Simulation summary

| Compound | Case | Method | Remark | Result |
|---|---|---|---|---|
| non-crystalline Si3N4 with 4.3 surface NH2 and 4.3 surface NH per square nanometer | Hf(NO3)4 adsorbed on a full inhibitor layer of acetic acid (bound by AcOH + NH2* → C2H3O2* + NH3; 4.3 per nm²), 1.16 nm² cell | transition-state theory on optB88-vdW//r2SCAN+rVV10 | not checked against measurements; one patch of a glass that a learned potential made; the slab has a lower form; with estimated vibrations | Arrhenius activation energy of molecular desorption (250 °C) 1.33 eV; log10 of the rate constant of molecular desorption in s⁻¹ (150 °C) 4.7; log10 of the rate constant of molecular desorption in s⁻¹ (250 °C) 7.7; log10 of the rate constant of molecular desorption in s⁻¹ (350 °C) 9.8 |
| amorphous HfO2 surface bearing 6.7 OH groups per nm² | tetrakis(tert-butoxo)hafnium adsorbed on a full inhibitor layer of butylphosphonic acid (bound by BuPO3H2 + OH* → PC4H10O3* + H2O; 3.3 per nm²), 1.19 nm² cell | transition-state theory on optB88-vdW//r2SCAN+rVV10 | not checked against measurements; crowded by its periodic images; one patch of a glass that a learned potential made; with estimated vibrations | Arrhenius activation energy of molecular desorption (250 °C) 1.29 eV; log10 of the rate constant of molecular desorption in s⁻¹ (150 °C) 5.5; log10 of the rate constant of molecular desorption in s⁻¹ (250 °C) 8.4; log10 of the rate constant of molecular desorption in s⁻¹ (350 °C) 10.4 |
| clean Ru(10-10) surface | H2 adsorbed, 0.92 nm² cell | transition-state theory on rev-vdW-DF2//r2SCAN+rVV10 | this method missed its lab check on desorption; its electronic state is in doubt; r2SCAN+rVV10's magnetism here may be an artefact; the adsorbed molecule has a nearly broken bond | Arrhenius activation energy of molecular desorption (250 °C) 0.54 eV; log10 of the rate constant of molecular desorption in s⁻¹ (150 °C) 8.0; log10 of the rate constant of molecular desorption in s⁻¹ (250 °C) 9.3; log10 of the rate constant of molecular desorption in s⁻¹ (350 °C) 10.1; log10 of the rate constant of molecular desorption in s⁻¹ (450 °C) 10.7 |
| amorphous SiO2 surface bearing 4.1 OH groups per nm² | MoOF4 adsorbed, 1.45 nm² cell | transition-state theory on r2SCAN+rVV10 | not checked against measurements; one patch of a glass that a learned potential made; the slab has a lower form | Arrhenius activation energy of molecular desorption (250 °C) 0.96 eV; log10 of the prefactor of molecular desorption in s⁻¹ (250 °C) 17.4; log10 of the rate constant of molecular desorption in s⁻¹ (150 °C) 5.9; log10 of the rate constant of molecular desorption in s⁻¹ (250 °C) 8.1; log10 of the rate constant of molecular desorption in s⁻¹ (350 °C) 9.6; log10 of the rate constant of molecular desorption in s⁻¹ (450 °C) 10.6 |